Computed values

When an In atom (bonded to 7 O; to 6 O without the defect; 3.73 Å from the defect) at an O vacancy holding two H (charge 0; as two H on metals; the missing O was bonded to 1 In and 2 Ga; nearest metals Ga at 2.0 Å, Ga at 2.0 Å, In at 2.4 Å, Zn at 2.9 Å and Zn at 3.0 Å) in amorphous form of InGaZnO4 is calculated with LAK on r²SCAN geometries (remark: such values missed their lab check, which had only other elements; a learned potential made the glass), the ¹¹⁵In NMR quadrupolar coupling parameter C_Q is 92 MHz.